formula & functional & remark & result \\
\hline
Im-3m W (111) covered by Fm-3m Co2FeAl (111), fit 2 & r2SCAN+rVV10 & - & work per unit area to separate the interface into two free surfaces 5.29 J/m^2; closest atomic contact across the interface 2.38 Å; work function difference (Co2FeAl minus W) -0.310 eV \\
F-43m BeS (110) covered by Pa-3 PtP2 (110) & r2SCAN+rVV10 & - & work per unit area to separate the interface into two free surfaces 1.03 J/m^2; closest atomic contact across the interface 2.13 Å; interface dipole barrier 0.0160 eV \\
P4/mmm Ca3BN3 (110) covered by I-42m Cu2ZnGeS4 (001) & r2SCAN+rVV10 & - & work per unit area to separate the interface into two free surfaces 0.989 J/m^2; closest atomic contact across the interface 1.85 Å; interface dipole barrier 1.38 eV \\
P42/mnm TiO2 (100) covered by Fm-3m ZrN (100) & r2SCAN+rVV10 & this method failed a lab check: work of separation & work per unit area to separate the interface into two free surfaces 1.69 J/m^2 \\
Pnma CsPbBr3 (010) covered by R-3m RbLuS2 (10-14) & r2SCAN+rVV10 & - & work per unit area to separate the interface into two free surfaces 0.576 J/m^2; closest atomic contact across the interface 2.74 Å; interface dipole barrier -0.907 eV \\
Cmc21 BaMgF4 (010) covered by Fm-3m Rh (111) & r2SCAN+rVV10 & this method failed a lab check: work of separation & work per unit area to separate the interface into two free surfaces 0.570 J/m^2 \\
Immm V3B4 (112) covered by P63/mmc Mg (0001) & r2SCAN+rVV10 & - & work per unit area to separate the interface into two free surfaces 2.45 J/m^2; closest atomic contact across the interface 2.27 Å; work function difference (Mg minus V3B4) -0.906 eV \\
P42/mnm TiO2 (100) covered by P4/nmm NdOBr (001) & r2SCAN+rVV10 & - & work per unit area to separate the interface into two free surfaces 0.182 J/m^2; closest atomic contact across the interface 2.98 Å; interface dipole barrier -0.0167 eV \\
P42/mnm NiF2 (101) covered by R-3m Sr3V2O8 (0001), fit 2 & r2SCAN+rVV10 & - & work per unit area to separate the interface into two free surfaces 0.751 J/m^2; closest atomic contact across the interface 2.01 Å; interface dipole barrier -2.19 eV \\
P-62m CaAgAs (10-10) covered by Pnma PtSi (101) & r2SCAN+rVV10 & this method failed a lab check: work of separation & work per unit area to separate the interface into two free surfaces 2.05 J/m^2 \\
P63/mmc Mg (0001) covered by P63/mmc Zr2InN (0001) & r2SCAN+rVV10 & - & work per unit area to separate the interface into two free surfaces 2.51 J/m^2; closest atomic contact across the interface 2.94 Å; work function difference (Zr2InN minus Mg) 0.709 eV \\
Pnma IrGe(101) on P63/mmc InSe(0001) & r2SCAN+rVV10 & this method failed a lab check: work of separation & work per unit area to separate the interface into two free surfaces 0.384 J/m^2 \\
P-3m1 Mg3Sb2 (0001) covered by Cmce Bi2TeO6 (010) & r2SCAN+rVV10 & - & work per unit area to separate the interface into two free surfaces 2.03 J/m^2; closest atomic contact across the interface 1.94 Å; interface dipole barrier 1.91 eV \\
Ia-3 Dy2O3 (110) covered by Cmcm NiB (010) & r2SCAN+rVV10 & this method failed a lab check: work of separation & work per unit area to separate the interface into two free surfaces 1.17 J/m^2 \\
Cmce Bi2TeO6 (010) covered by C2/m As2Te3 (001) & r2SCAN+rVV10 & - & work per unit area to separate the interface into two free surfaces 0.700 J/m^2; closest atomic contact across the interface 1.79 Å; interface dipole barrier -0.693 eV \\
Fm-3m CaO (100) covered by P6/mmm SrPd5 (10-10) & r2SCAN+rVV10 & this method failed a lab check: work of separation & work per unit area to separate the interface into two free surfaces 1.15 J/m^2 \\
R-3m NaYS2 (10-14) covered by C2221 BaNb2O6 (001) & r2SCAN+rVV10 & - & work per unit area to separate the interface into two free surfaces 1.20 J/m^2; closest atomic contact across the interface 2.29 Å; interface dipole barrier 0.0453 eV \\
Fm-3m YH2 (111) covered by I4/mmm TiAl3 (001) & r2SCAN+rVV10 & - & work per unit area to separate the interface into two free surfaces 2.03 J/m^2; closest atomic contact across the interface 1.93 Å; work function difference (TiAl3 minus YH2) 1.54 eV \\
R-3 ZnTiO3 (10-14) covered by Fm-3m SrO (100), fit 2 & r2SCAN+rVV10 & - & work per unit area to separate the interface into two free surfaces 0.792 J/m^2; closest atomic contact across the interface 1.83 Å; interface dipole barrier -1.66 eV \\
Ag (111) deposited on CaTiO3 (001) & r2SCAN+rVV10 & this method failed a lab check: a work of adhesion's change between two substrates & reversible work per unit area to separate the interface into two free surfaces 0.700 J/m^2; min(W_sep, 2γ_metal) 0.699 J/m^2; contact angle 116 deg \\
R-3m LaSb5O12(10-14) on F-43m AlAs(110) & r2SCAN+rVV10 & - & work per unit area to separate the interface into two free surfaces 1.82 J/m^2; closest atomic contact across the interface 1.79 Å; interface dipole barrier -0.580 eV \\
Fm-3m SrS (100) covered by Fm-3m Na2O (110) & r2SCAN+rVV10 & - & work per unit area to separate the interface into two free surfaces 0.571 J/m^2; closest atomic contact across the interface 2.44 Å; interface dipole barrier -0.966 eV \\
Cmcm BaZnOS (010) covered by P63/mmc Ti2AlC (0001) & r2SCAN+rVV10 & this method failed a lab check: work of separation & work per unit area to separate the interface into two free surfaces 1.89 J/m^2 \\
Fd-3m Bi2Sn2O7 (110) covered by F-43m ZnS (110) & r2SCAN+rVV10 & - & work per unit area to separate the interface into two free surfaces 0.686 J/m^2; closest atomic contact across the interface 1.97 Å; interface dipole barrier 0.605 eV \\